Computed values

According to r²SCAN on r²SCAN+rVV10 geometries, a surface Mo atom (bonded to 10 Mo, and to C and O of the adsorbate; 0.1 Å above the adsorbate-free surface's top heavy atom; one of 6 alike) beside the adsorbed product of the step W(CO)5* → W(CO)4* + CO* (earlier: W(CO)6 dissociates at its bond to CO) on adsorbate-free Mo(110) (adsorbate coverage of 0.89 per nm²) (remark: the product may have lower forms) has a ground-state partial charge on Mo from Bader analysis of 0.22 e, a Bader charge on Mo in the core-hole state, including the charge of the hole of -0.22 e and an initial-state Mo 3d5/2 CLS range over like atoms (max − min) of 0.48 eV.